Compound	Space group	Case	Functional	Result
Sr2Pt3AgSb4	P-4m2	-	DFT (r2SCAN)	intensity reflection coefficient at 450 nm 37 %; intensity reflection coefficient at 550 nm 36 %; intensity reflection coefficient at 633 nm 49 %; intensity reflection coefficient at 650 nm 52 %
tetragonal ScRuSbO6	P42nm, tetragonal	121Sb Mössbauer parameters	DFT (r2SCAN)	chemical isomer shift of antimony with respect to InSb 7.08 mm/s; quadrupole coupling eQV_zz at the Sb site -2.86 mm/s; electric field gradient Vzz at Sb 6.53 ×10²¹ V/m²; EFG asymmetry (Sb) 0.19
triclinic C15H15NO4	P-1, triclinic	-	r²SCAN+rVV10	energy above the convex hull 198 meV per atom; energy of cohesion 5.02 eV atom⁻¹; mass per unit volume 1.45 g cm⁻³
orthorhombic Ag2SnSeS2	Cmc21, orthorhombic	-	r²SCAN+rVV10	Ag 4d electron count per atom (filled states) 9.8; mean energy of the filled silver 4d states measured from the valence band edge -3.18 eV; Sn 5s electron count per atom (filled states) 1.2; mean energy of the filled tin 5s states measured from the valence band edge -8.71 eV; Sn 5p electron count per atom (filled states) 2.0; Se 4p electron count per atom (filled states) 4.6
La4InBiO	Cmcm	-	r²SCAN+rVV10	electric field gradient Vzz at In -2.38 ×10²¹ V/m²; EFG asymmetry (In) 0.70; magnitude of e²qQ/h at the In site 44.4 MHz; highest zero-field quadrupole resonance frequency of the In nuclei 7.10 MHz; electric field gradient Vzz at Bi 10.8 ×10²¹ V/m²; EFG asymmetry (Bi) 0.86
orthorhombic Pd4SnSb	Pnma, orthorhombic	-	DFT (r2SCAN)	Pd 4d electron count per atom (filled states) 9.4; EF-referenced center of mass of the occupied Pd 4d partial DOS -3.26 eV; Sn 5s electron count per atom (filled states) 1.4; EF-referenced center of mass of the occupied Sn 5s partial DOS -8.17 eV; Sn 5p electron count per atom (filled states) 2.6; EF-referenced center of mass of the occupied Sn 5p partial DOS -3.99 eV
cubic YAu2Bi	Fm-3m, cubic	-	DFT (r2SCAN)	ħω_p (intraband, unscreened) 4.97 eV; lowest plasmon frequency 12.02 eV; plasmonic figure of merit −ε′/ε″ at 633 nm 0.39; solar absorptance at zero transmittance 31 %; daylight transmittance of a 10 nm film 19 %; average interband ε₂ between 800 and 2500 nm 53
MgZrRuRh	P4mm	-	DFT (r2SCAN)	density of states at the Fermi energy 0.43 per eV per atom